First-principles data

When rhombohedral Ga3InBa2O8 [R-3m] is calculated with r²SCAN (remark: doubtful: the cell and its end members may not have kept one structure), the excess enthalpy over a mechanical mixture of Fd-3m BaIn2O4 and Fd-3m BaGa2O4 is -1.302 meV per atom.
We ran WC on a (0001)-oriented surface of rhombohedral SnPd2Ti2 [R-3m] (14.2 Å thick film) and found that its electronic DOS in a window of about ±0.2 eV centered on the Fermi energy is 0.879 states/eV per atom, its spin polarization around the Fermi energy is 29.46 % and its maximum site-projected spin moment is 0.445 Bohr magnetons.
We ran DFT-LDA on a 2D slab of beta-cuprous iodide [P-3m1] (1-layer) and found that its ionization potential is 5.0 eV. In the lab, CuI (F-43m) shows an ionisation energy of 6 eV (photoemission threshold).
We ran DFT-LDA on monoclinic Sn2Ge3 [Cm] and found that its electronic DOS in a window of about ±0.4 eV centered on the Fermi energy is 0.066 states/eV per atom.
When the (110) surface of SiSn [I213] (10.1 Å film, hydrogen-capped) is calculated with DFT-LDA (remark: doubtful: it includes the strain energy of another functional's geometry), the surface formation energy with respect to the bulk and H2 molecules is 0.276 J/m2.
We ran SevenNet-l3i5 (machine-learned potential) on a (101)-oriented surface of tetragonal Ru2Ti3 [P4/mmm] (6.0 Å thick film) and found that its E_surf is 2.1 J/m2.
When monoclinic Nb4TaSe2S2 [C2/m] is calculated with SOGGA, the electronic DOS in a window of about ±0.4 eV centered on the Fermi energy is 0.499 states/eV per atom.
We ran HSE on tetragonal Ir8Mg [I4/mmm] (remark: doubtful: it includes the strain energy of another functional's geometry) and found that its formation energy is 0.0 eV per atom.